Calculated properties

| Compound | Space group | Theory | Remark | E_f [eV/atom] | expt. |
|---|---|---|---|---|---|
| barium indium oxide (BaIn₂O₂) | I4₁/amd | r2SCAN meta-GGA | - | -1.17 | - |
| calcium lanthanum indium nitride (CaLa₂InN) | P4/mmm | BLYP | doubtful: it includes the strain energy of another functional's geometry | -0.95 | - |
| Hf₂NbS₄Se₄Ta | C2/m | rVV10 | - | -1.18 | - |
| lithium cadmium iodide (Li₂CdI₄) | Cmmm | DFT (PBEsol) | - | -1.12 | - |
| As₂Mg₃PRbZn | Pmm2 | optB88-vdW | - | -0.67 | - |
| Ta-Au compound TaAu | P4/nmm | DFT-LDA | - | -0.10 | - |
| LaAu4In | F-43m | SOGGA | - | -0.49 | - |
| GaInPSb | Pmn2₁ | AM05 | doubtful: it includes the strain energy of another functional's geometry | -0.15 | - |
| Mn-Sn compound MnSn₂ | P4/mmm | rSCAN | not the ground state; doubtful: it includes the strain energy of another functional's geometry | 0.13 | MnSn2 (tetragonal, I4/mcm): formation enthalpy = -27.4 kJ/mol (298 K) |
| MgCdSi2P4 | I-4 | PET-OMAD-S (machine-learned potential) | - | -0.31 | - |
| GaAlAsSb | P3m1 | DFT (PBEsol) | - | -0.22 | - |
| BMgN₃Sr₂ | P4/mmm | DFT (PBEsol) | - | -0.86 | - |